Computed values

| crystal | case | method | E_vac − E_VBM [eV] |
|---|---|---|---|
| SrTeO4 | (100) film, about 8 Å thick, with S for the outermost O | HISS | 6.11 |